When a surface Zn atom (bonded to 3 O, and to O of the adsorbate; 1.8 Å below the adsorbate-free surface's top heavy atom) beside intact adsorbed dicobalt hexacarbonyl tert-butylacetylene on clean surface of InGaZnO4 in the amorphous phase (coverage 0.86 per nm²) is calculated with r2SCAN ΔSCF on r2SCAN+rVV10 geometries (remark: its lab check passed, but had no case like this; one small patch, and a learned potential made the glass; its calibration, in a metal, may not carry over), the Zn 2p3/2 BE (vs. E_vac of the adsorbate-free surface, one-point calibration to experiment) is 1027.76 eV.
We ran RPBE at r2SCAN's lattice on the F(i)-C(i) complex in diamond cubic Si (charge 0, Cs symmetry) and found that its F-Si bond distance at the defect in the 64-site cell with one k-point is 1.684 Å and its mean C–Si distance over 2 neighbors of the defect C atom in a 64-site cell with one k-point is 1.818 Å.
When an In atom (bonded to 6 O; 3.94 Å from the defect) at interstitial H (charge -1; as a hydroxyl; nearest metals Ga at 2.5 Å, In at 2.8 Å, Zn at 2.8 Å, Zn at 3.2 Å and Ga at 3.3 Å) in a-In–Ga–Zn–O with cation ratio In:Ga:Zn = 3:1:2 is calculated with DFT-r2SCAN (remark: such values missed their lab check, which had only other elements; a learned potential made the glass; it may ionize in a larger cell; metals trap two of the electrons, and in HSE06 such forms are almost never as stable as charge +1), the indium-115 quadrupolar coupling C_Q is 249 MHz and the quadrupolar asymmetry parameter ηQ is 0.70.
We ran HSE06 ΔSCF on r2SCAN geometries on a Ga atom (neighbours O at 1.76, 1.85 and 1.90 Å; H at 1.56 Å; nearest metal Ga at 3.09 Å; 1.56 Å from the defect) at an O vacancy holding one H (charge +1; as H on metal; the missing O was bonded to 4 Ga; nearest metals Ga at 1.8 Å, Ga at 2.1 Å, Ga at 2.2 Å, Ga at 2.3 Å and Ga at 3.4 Å) in Ga2O3 with an amorphous structure (remark: not checked against measurements; a learned potential made the glass; without the cell's charged background, about 0.2 eV higher per unit of positive charge) and found that its Ga 2p core-level binding energy shift relative to the Ga average in the defect-free film is 0.01 eV.
When SiClOCH(CH3)2_ad → SiOCH(CH3)2_ad + Cl_ad on TiSi2(021) (C49 phase, Si termination, axes b > c > a) is calculated with rev-vdW-DF2 (remark: this method missed its lab check; the surface itself rearranges; the barrier may be too low, as DFT didn't follow the whole path), the ETS − EIS, with the adsorbed reactant as initial state is 0.26 eV.
When Heusler Au2ZrIn (r2SCAN structure) is calculated with r2SCAN + spin-orbit coupling, the ρλ at constant λ is 14.7 ×10⁻¹⁶ Ω m².
We ran RPBE on rescaled r2SCAN geometries on a free-standing 1 nm diameter [100] nanowire of Ir (space group Fm-3m) (21 atoms per repeat) (remark: not checked against measurements) and found that its energy per atom relative to the bulk crystal at 0 K is 1.015 eV/atom and its effective surface energy γ_eff at 0 K (excess energy per nominal area) is 2.78 J m-2.
We ran r2SCAN+rVV10 on a Hf atom (in H2HfO2; bonded to 2 O, and to 3 O of the surface) of the adsorbed product of the step O-H* + O-Hf(OH)3* → (O)2Hf(OH)2* + H2O (earlier: HfCl4 binds at O-H and loses Cl as HCl, then H2O replaces the grafted group's Cl with OH, releasing HCl (three times)) on amorphous SiO2 with 4.1 OH per nm² (coverage 0.69 per nm²) (remark: one small patch, and a learned potential made the glass; the surface is metastable, as it has a lower form; the product may have lower forms) and found that its shortest Hf–O bond length is 1.90 Å, its Hf-O bond length (max) is 1.98 Å, its minimum adsorbate–substrate bond length d(Hf–O) is 2.00 Å, its length of the longest bond from hafnium to surface oxygen is 2.24 Å and its height along the surface normal, measured from the adsorbate-free slab's topmost heavy atom is 0.5 Å.
We ran rev-vdW-DF2//r2SCAN+rVV10 on the reaction RuCp2 → C10H9Ru* + H* (by C-H scission; RuCp2 = bis(cyclopentadienyl)ruthenium) at a full inhibitor layer of butanethiol (bound by BuSH → C4H9S* + ½ H2; 6.1 per nm²), less one molecule per cell, on pristine Cu(111) (1.48 nm² cell) (remark: not checked against measurements) and found that its ETS relative to the separated reactants is 2.19 eV, its transition-state energy relative to the adsorbed state is 2.32 eV, its inhibitor-induced shift in transition-state energy (inhibited minus uninhibited surface, each at its best site) is 1.72 eV and its adsorbed-product state energy with respect to the isolated reactants is 1.74 eV.
When Er-doped tetragonal (P42/nmc) HfO2 with Er on 6.25% of cation sites and compensating vacancies on 1.56% of O sites (stress-free, one quasi-random Hf30Er2O63 cell) is calculated with r2SCAN+rVV10, the cell volume normalised by the number of cation sites is 33.06 Å³.
We ran rev-vdW-DF2//r2SCAN+rVV10 on the reaction N-SiH(NMe2)2* + H → N-SiH(NMe2)* + HNMe2 (ligand's removal by a hydrogen atom; following N-H* + SiH(NMe2)3 → N-SiH(NMe2)2* + HNMe2; the grafted Si is bonded to one NH of the surface) on β-Si3N4(0001), surface coverage 6.0 NH2 nm⁻² and 6.0 NH nm⁻² (1.50 nm² cell) (remark: not checked against measurements; the saddle covers only part of the step) and found that its forward reaction barrier from the adsorbed state is 0.09 eV, its ETS relative to separated reactants is -0.19 eV, its reverse barrier from the adsorbed products is 0.18 eV and its overall energy barrier including desorption (largest rise from any state to a later one) is 0.22 eV.
When the gas-phase dissociation CH2OMe → CH3OCH + H (parent molecule: methoxymethyl radical) is calculated with CCSD(T)//ωB97X-D3(BJ) (remark: not checked against measurements), the bond dissociation energy at 0 K is 3.39 eV.
When the reaction CoOF(g) + e⁻ → CoF(g) + O⁻(g) is calculated with PBE0-D3(BJ)//ωB97X-D3(BJ) (remark: not checked against measurements; a ground state's spin is unsure), the thermodynamic threshold (T = 0 K) is 3.02 eV.
We ran rev-vdW-DF2 on SiF* on Ru/Si-terminated RuSi(110) (CsCl-type) (0.97 nm² cell) (remark: not checked against measurements; the surface itself rearranges; at best metastable in rev-vdW-DF2) and found that its mean formation energy per adsorbate at 14.4 per nm², referenced to HF(g), SiH4(g) and H2(g) is -1.15 eV.
When polar orthorhombic Pca2₁ HfO2 with Al on an Hf site paired with a vacant O site at the 180° domain wall on (010) (with the tetragonal pattern reversed and the polar layers in register, which is locally Pbca, charge +1, defect at (0, 0, 0) and (0.25, -0.25, -0.25) of the non-polar parent's cell, 3-fold O site, one defect per 53 Å² of wall) is calculated with r2SCAN on r2SCAN+rVV10 geometries (remark: not checked against measurements; uncorrected for its images' field, which can attract the wall), the defect–domain-wall binding energy (positive = attractive) is -0.023 eV and the magnitude of ΔE between the domains on either side of the wall is 0.343 eV.
We ran transition-state theory on r2SCAN+rVV10 on the reaction Hf(OiPr)4 → Hf(OiPr)3* + OiPr* (Hf(OiPr)4 = tetraisopropoxohafnium) on OH-covered wurtzite CoO(0001) (5.7 bridging OH/nm²) as a model for the native oxide on Co (1.40 nm² cell, gas at 10 Pa) (remark: this method missed its lab check on sticking probabilities; includes a rearrangement of the surface; the product can fall back, so it assumes a further step that takes 1 s; the saddle may be that of another motion; with estimated vibrations) and found that its log10 of the net rate per site in s⁻¹ at 150 °C, ignoring competing reactions is -5.1, its log10 of the net rate per site in s⁻¹ at 250 °C, ignoring competing reactions is -4.1, its log10 of the net rate per site in s⁻¹ at 350 °C, ignoring competing reactions is -3.4 and its log10 of the net rate per site in s⁻¹ at 450 °C, ignoring competing reactions is -3.0.